Calculated properties

bare β-Ga2O3 (010) surface, Al atom (in CH3AlCl; bonded to C and Cl, and to 2 O of the surface) of reacted AlMe2Cl (split into CH3AlCl (on Ga and O) and CH3 (on Ga)), adsorbed at an areal density of 0.73/nm² by HSE06 ΔSCF on r2SCAN+rVV10 geometries (remark: not checked against measurements; the surface is metastable, as it has a lower form; other products may be lower) => Al 2p3/2 core-level shift (CLS) referenced to Al coordinated by 2 C and Cl in the free AlMe2Cl molecule -0.42 eV
θ-phase TaN(0001) with one monolayer of NH occupying the lattice sites of the next N layer, reaction N-TaCl4* + NH2 → N-TaCl3(NH2)* + Cl (ligand's substitution by a radical; following N-H* + TaCl5 → N-TaCl4* + HCl; the grafted Ta is bonded to one N of the surface), surface supercell of 0.89 nm² by rev-vdW-DF2//r2SCAN+rVV10 (remark: not checked against measurements; its electronic state is in doubt) => activation barrier relative to the adsorbed state 0.37 eV, transition-state energy relative to the separated reactants -0.89 eV, ΔE‡_rev (adsorbed products) 0.94 eV, energetic span of the reaction path, desorption included (largest rise from any state to a later one) 2.13 eV
a Ge dangling bond (backed by two Si and one Ge) with N in place of the Ge near the interface of SiO2 on relaxed Si0.25Ge0.75(001), 0.9 Å into the Si0.25Ge0.75 from interface 1 by TASK (remark: one site in one model; the same calculation in HSE06 missed its lab check) => thermodynamic charge-state transition energy (0/-2) from the valence band top of Si0.25Ge0.75 0.67 eV
bare monoclinic HfO2(-111), C atom (in C4H10N; bonded to 2 H, N and C; one of 2 alike) of the adsorbed product of the step SiH2(NEt2)2 → SiH2(NEt2)* + NEt2*, coverage 0.76 per nm² by PBEsol ΔSCF on r2SCAN+rVV10 geometries (remark: its lab check passed, but had no case like this; the product may have lower forms) => C 1s binding energy (referenced to the vacuum level of the adsorbate-free surface, calibrated to one measured line) 289.89 eV
molybdenum (Mo) (space group No. 229), pair of substitutional Al and Cl atoms on the Mo sublattice, 108-site supercell, r = 3.07 Å, lattice-site spacing 2.73 Å, no neighbours of the host in common by r²SCAN (remark: this method missed its lab check on indium's pairs in Cu and Ag; may not be converged with the k-mesh) => E_bind (> 0 attractive, < 0 repulsive) -0.059 eV
α-cristobalite SiO2(101) with 4.9 single silanols per nm², band of the symmetric C-H stretch of CH3 bonded to Si (3 modes per cell) at the reacting site before the step O-SiMe3* + Sn(NMe2)4 → O-Sn(NMe2)3* + SiMe3(NMe2) (earlier: SiMe3(NMe2) binds at O-H and loses NMe2 as HNMe2), 1.6 nm² cell by PBEsol (remark: such values missed their lab check in r2SCAN+rVV10) => intensity-weighted average harmonic wavenumber 2945 cm-1
the aqueous cleavage of the Si-O bond of SiH(GeH3)2-OH (a cluster model of SiGe) by F⁻, 3 further explicit waters, etchant at 1 mol/L, associative path by r2SCAN-D4/SMD//B3LYP-D4 (remark: this method missed its lab check; rough, as its top isn't a saddle) => activation free energy at 25 °C (largest rise from the reactants or any earlier minimum) 82.9 kJ mol⁻¹, lg(k/s⁻¹) per bond from Eyring theory at 25 °C and c(etchant) = 1 mol/L -1.7
O vacancy decorated with NH near the interface of amorphous Al2O3 on amorphous InGaZnO4, distance from interface 1 into the amorphous InGaZnO4: 6.4 Å by TASK (remark: one site in one model; one charge is only metastable; the glass itself may hold the carrier; the passivant doesn't stay bonded at the defect; the defect moves or rebonds away from this site; includes a wider rearrangement of the stack; an unsure charge correction; its depth differs with its charge; the same calculation in HSE06 missed its lab check) => thermodynamic charge-state transition energy (+6/+5) measured from the valence band top of amorphous InGaZnO4 -0.22 eV, thermodynamic charge-state transition energy (+6/+4) measured from the valence band top of amorphous InGaZnO4 -0.04 eV
clean wurtzite ZnO(10-10), surface O atom (bonded to 2 Zn, and to W of the adsorbate; 0.3 Å above the adsorbate-free surface's top heavy atom) beside the adsorbed product of the step WF6 → WF5* + F*, adsorbed at an areal density of 0.75/nm² by r2SCAN ΔSCF on r2SCAN+rVV10 geometries (remark: its lab check passed, but had no case like this; the product may have lower forms) => initial-state O 1s chemical shift referenced to the substrate signal 1.43 eV
reaction Si3H8* → SiH3SiH2* + SiH3* on Ni/Si-terminated NiSi(111) precovered with 1.9 (EtCp) per nm², A = 1.54 nm² by harmonic transition-state theory on RPBE//rev-vdW-DF2 (remark: the barrier may be too high, as the path starts above the reactants' lowest state; the saddle has no imaginary mode on a rigid slab; an earlier saddle may be higher; the reactant is unbound in this method, so this means little) => log10 of the forward rate constant in s⁻¹ at 200 °C 5.6, log10 of the forward rate constant in s⁻¹ at 300 °C 6.7, log10 of the forward rate constant in s⁻¹ at 400 °C 7.5
amorphous InZnO_x (In/Zn = 1/5), Zn atom (bonded to 4 O; 3.56 Å from the defect) at interstitial H (charge +1; as a hydroxyl; nearest metals Zn at 2.4 Å, Zn at 2.5 Å, Zn at 2.5 Å, Zn at 2.6 Å and In at 2.7 Å) by r²SCAN (remark: such values missed their lab check; a learned potential made the glass) => ⁶⁷Zn NMR quadrupolar coupling parameter C_Q 13.7 MHz, electric-field-gradient (EFG) asymmetry η 0.14
O-covered RuAl(110) at a coverage of 4.0 O atoms/nm², starting from the clean surface, removal of one surface atom as AlO(g), cell area 1.00 nm² by rev-vdW-DF2//r2SCAN+rVV10 (remark: not checked against measurements; a rebuilt layer, which a real surface needn't reach; an upper bound; r2SCAN+rVV10's magnetism here may be an artefact) => energy cost of removal at the easiest site found, with any ligands abstracted from the surface 7.76 eV
gaseous ReH4, name: rhenium tetrahydride by G0W0@ωB97X-D3(BJ)//ωB97X-D3(BJ) (remark: not checked against measurements) => ionization energy of occupied level 1, counted from the highest, degenerate levels grouped 7.8 eV, ionization energy of occupied level 2, counted from the highest, degenerate levels grouped 8.4 eV, ionization energy of occupied level 3, counted from the highest, degenerate levels grouped 9.5 eV, ionization energy of occupied level 4, counted from the highest, degenerate levels grouped 12.1 eV, ionization energy of occupied level 5, counted from the highest, degenerate levels grouped 12.3 eV, ionization energy of occupied level 6, counted from the highest, degenerate levels grouped 13.3 eV
two-step (AB) thermal ALD of Rh on single-crystal Rh(100), A = Rh(CH2CHCH2)3, B = HCOOH, doses: 10 Pa for 2 s then 100 Pa for 10 s, with 5 s purges by a mean-field microkinetic model on optB88-vdW//rev-vdW-DF2 (worse than guessing on published processes) (remark: this model missed its lab check; the precursor already loosens a ligand as it lands; the model has no sink for the precursor's carbon, so any that stays limits growth; saturation is unsure, as dense layers rebuild the surface; no growth of Rh, with solid C favoured; that may be false, as this functional puts deposition too far uphill) => net Rh growth per cycle at 100 °C 0.00 atoms/nm², net Rh growth per cycle at 200 °C 0.00 atoms/nm², net Rh growth per cycle at 300 °C 0.077 atoms/nm²
AlNTi2 (space group No. 194), MAX phase, [10-10] uniaxial tension, transverse stresses relaxed by PBEsol => true tensile stress at 15% strain 24.3 GPa, true tensile stress at 17.5% strain 25.4 GPa, true tensile stress at 20% strain 26.1 GPa, true tensile stress at 22.5% strain 26.2 GPa, true tensile stress at 25% strain 26.2 GPa, true tensile stress at 27.5% strain 26.2 GPa
monoclinic zirconia, Y_{Zr}–V_{O} center, charge 0, spin 1/2, on the O site with 3 Zr at a mean 2.09 Å, about C1 symmetry, nucleus: Zr with 6 O at 2.04 to 2.26 Å, with the most spin by DD-PBE0 on HSE06 geometries (remark: hardly checked against measurements for such a metal; the orbital term is left out, and may be large; the isotropic part lacks core polarization) => Zr-91 spin-dipolar hyperfine constant A_dip (A∥ = A_iso + 2A_dip) -15.2 MHz
Ti_Al near the a-Al2O3/a-InGa3Zn2O8 interface, 0.0 Å deep in the a-InGa3Zn2O8 layer measured from interface 1, bonded to 5 O by HSE06 (remark: one site in one model) => total spin magnetisation in charge state 0 1 Bohr magnetons, distance from the Ti atom to its nearest bonded neighbor, O, in the 0 charge state 1.901 angstrom, q_IAO(Ti), charge state 0 1.40 e, Hirshfeld spin population of the most spin-polarized atom, Ti, charge state 0 0.82 Bohr magnetons
an extra Ir atom in amorphous TiO2, charge +3, Fermi level at mid-gap, mean over cells' lowest sites by DD-PBE0 on r2SCAN geometries (remark: not checked against measurements; a learned potential made the glass) => solution energy (atomic Ir reference) -6.77 eV
AlP:Te (F-43m, [Te] = 1.5×10²¹ cm⁻³, 6.25% of the P sublattice), neutral dopants in a periodic supercell, undoped r2SCAN lattice parameters, without SOC by TASK on r2SCAN geometries (remark: the same calculation in HSE06 missed its lab check) => Fermi level position with respect to the valence band edge (EF − Ev) 2.892 eV, optical effective mass of the conduction electrons 0.410 m₀, bare free-carrier plasmon energy 2.26 eV
amorphous In-Zn oxide (In:Zn = 5:1), O atom (bonded to 3 In; 3.46 Å from the defect) at interstitial H (charge -1; as a hydroxyl; nearest metals Zn at 2.3 Å, Zn at 2.6 Å, In at 2.7 Å, In at 2.7 Å and In at 3.0 Å) by HSE06 on r2SCAN geometries (remark: such values missed their lab check; a learned potential made the glass; it may ionize in a larger cell; metals trap two of the electrons, and in HSE06 such forms are almost never as stable as charge +1; includes a lasting rearrangement of the glass) => ¹⁷O quadrupole coupling constant (C_Q) 5.89 MHz
Si(111):H (one H per top Si atom) after exchange of 5.2 H per nm² for F, one impact of a neutral 50 eV Ar atom, normal incidence, aimed 0.1 Å from the highest Si atom, on a line passing 0.10 Å from an H 1.5 Å above the top and 0.10 Å from an Si at the top, slab at 0 K, depths below the host's highest atom, negative above it by r2SCAN molecular dynamics (remark: one trajectory, not a mean) => projectile depth at 0.8 fs -4.42 angstrom, projectile depth at 5 fs -3.78 angstrom, projectile depth at 9.2 fs -3.13 angstrom, projectile depth at 13.4 fs -2.49 angstrom, projectile depth at 16.7 fs -2.04 angstrom, projectile depth at 18.2 fs -1.85 angstrom
unsaturated Ga bond with As_2O back-bonds near the interface of Al2O3 on cation-terminated In0.5Ga0.5As(001), 0.5 Å into the In0.5Ga0.5As from interface 2, the lower cation-terminated (001) face of In0.5Ga0.5As against Al2O3, total charge 0, reaction: Ga-H + NH3 → Ga-NH2 + H2 by r2SCAN+rVV10 + transition-state theory with a kT/h prefactor (remark: one path at one site in one model; not checked against measurements) => base-10 logarithm of the zero-point-corrected forward rate in s⁻¹ at 125 °C -3.5, base-10 logarithm of the zero-point-corrected forward rate in s⁻¹ at 400 °C 3.4, log10(k_rev/s⁻¹) with zero-point energy correction at 125 °C -2.8, log10(k_rev/s⁻¹) with zero-point energy correction at 400 °C 3.9
amorphous InZnO_x (In/Zn = 1/2), nearest metal to an H on metal at an O vacancy holding two H (charge +2) by LAK ΔSCF on r2SCAN geometries (remark: not checked against measurements; a learned potential made the glass) => 1σ spread of the Zn 2p core-level binding-energy shift over 6 sites where that atom is Zn 0.15 eV
Rh(Me-amd)(CO)2(g) + CH3(g) → Rh(CH3NC(CH3)NCH2)(CO)2(g) + CH4(g), Me-amd: N,N'-dimethylacetamidinate by transition-state theory with Eckart tunneling on ωB97M-V//ωB97X-D3(BJ) (remark: not checked against measurements) => base-10 logarithm of the high-pressure-limit probability of reaction per collision at 100 °C -8.1, base-10 logarithm of the high-pressure-limit probability of reaction per collision at 200 °C -7.4, base-10 logarithm of the high-pressure-limit probability of reaction per collision at 300 °C -6.9, base-10 logarithm of the high-pressure-limit probability of reaction per collision at 400 °C -6.4